DFT results

Sb₄S₂TeSe₃ (Pm) by r2SCAN+D3(BJ) -> hole mass (harmonic mean over directions) 0.174 m_e, highest zone-centre vibration of the computed cell 236.2 cm⁻¹, energy of mixing from Sb2STe2 and Sb2SSe2 in the R-3m structure 1.036 meV/atom
In₄AlAs₅ (I4̄) by r2SCAN -> hole mass (harmonic mean over directions) 0.097 m_e
In₄SiO₈ (C2/m) by HSE06 (remark: doubtful) -> hole mass (harmonic mean over directions) 7.295 m_e
ScAl₄N₅ (I4̄m2) by MS0 -> hole mass (harmonic mean over directions) 1.327 m_e
KAgCdSeS (P-1) by r2SCAN -> hole mass (harmonic mean over directions) 0.953 m_e, highest zone-centre vibration of the computed cell 337.1 cm⁻¹
Ag₂SrO₂ (C2/c) by PBEsol -> hole mass (harmonic mean over directions) 0.499 m_e, highest zone-centre vibration of the computed cell 541.9 cm⁻¹
Ca2SbBr (R-3m) by PBEsol -> hole mass (harmonic mean over directions) 0.426 m_e, shear modulus (Hill average) 14.96 GPa, Young's modulus (Hill average) 38.17 GPa, elastic constant C11 53.98 GPa, elastic constant C12 21.36 GPa
YAgO₂ (C2/m) by SCAN+rVV10 (remark: doubtful) -> hole mass (harmonic mean over directions) 1.037 m_e
Ca₆Si₂SO (C2/m) by LDA -> hole mass (harmonic mean over directions) 0.169 m_e, shear modulus (Hill average) 25.04 GPa, Young's modulus (Hill average) 65.55 GPa, highest zone-centre vibration of the computed cell 375.0 cm⁻¹, Poisson's ratio (Hill average) 0.309, longitudinal speed of sound in a polycrystal 6.006 km/s
Cu₂CdGeSe₃S (P1) by r2SCAN (remark: doubtful: the gap is so narrow that the bands may be inverted) -> hole mass (harmonic mean over directions) 0.212 m_e
KBaSb (F-43m) by HSE06 (remark: doubtful) -> hole mass (harmonic mean over directions) 1.100 m_e
CaB₂Se₄ (Cccm) by HSE06 (remark: doubtful) -> hole mass (harmonic mean over directions) 0.503 m_e